DFT results

With rSCAN, we obtain for As substituting for O (site 2 of 3) in Ba3Zr2O7 (I4/mmm) (14.3% As) (remark: doubtful: the moment doesn't fit the electron count, so bands are partly filled on this k-mesh) a total magnetic moment per cell of 0.889 μ_B and a highest spin magnetic moment among all atomic sites of 0.350 μ_B.

Calculations on a neutral native O interstitial in thortveitite-type magnesium pyroarsenate (C2/m) (cell size N_atoms = 33) with LDA yield a total magnetic moment per cell of 2 μ_B and a highest spin magnetic moment among all atomic sites of 1.274 μ_B.

With PBE, we obtain for a neutral N vacancy defect (next to 6 Sc) in scandium aluminum nitride Sc3AlN4 (Pm-3m) (cell size N_atoms = 32) (remark: doubtful) a total magnetic moment per cell of 0.287 μ_B and a highest spin magnetic moment among all atomic sites of 0.012 μ_B.

With LDA, we obtain for Sn substituting for Cr (site 1 of 2) in GeCr2SiTe6 (R3) (1 in 6) (remark: doubtful: the moment doesn't fit the electron count, so bands are partly filled on this k-mesh) a total magnetic moment per cell of 14.21 μ_B and a highest spin magnetic moment among all atomic sites of 2.837 μ_B.